Al4 B3 Ga1 N8 (space group Cm), neutral N monovacancy (site 3 of 8), 32-atom host supercell, chemical potentials taken from the elemental phases by DFT-PBEsol -> formation energy 4.60 eV
Co4 Hf1 Zn8 (space group C2/m), neutral H interstitial, 26-atom host supercell, chemical potentials taken from the elemental phases by hybrid DFT (HSE06) (remark: doubtful: it includes the strain energy of another functional's geometry) -> formation energy -0.26 eV
B2 C1 Pt2 Y1 (space group I4/mmm), neutral C monovacancy, 30-atom host supercell, chemical potentials taken from the elemental phases by hybrid DFT (HSE06) (remark: doubtful: it includes the strain energy of another functional's geometry) -> formation energy 1.29 eV
Ge3 La2 Rh4 Zn1 (space group P-4m2), neutral Rh-on-Ge antisite defect (4-fold site), 30-atom host supercell, chemical potentials taken from the elemental phases by BEEF-vdW (remark: doubtful: it includes the strain energy of another functional's geometry) -> formation energy 0.88 eV
Sr4YTe5 (space group I4/m), neutral Te vacancy (next to 4 Sr and 2 Y), 30-atom cell, from the pure elements by PET-OMAD-S (machine-learned potential) -> formation energy 3.83 eV
C3 Si4 Sn1 (space group R3m), neutral Si monovacancy (next to 1 C), 32-atom host supercell, chemical potentials taken from the elemental phases by DFT (r2SCAN) -> formation energy 0.69 eV
LiCdPSe4 (space group I-4), neutral P vacancy, 35-atom cell, from the pure elements by DFT-PBEsol -> formation energy 2.44 eV
Al1 In1 P2 (space group Aem2), neutral Al self-interstitial, 32-atom host supercell, chemical potentials taken from the elemental phases by MS-PBEl (remark: doubtful: it includes the strain energy of another functional's geometry) -> formation energy 3.88 eV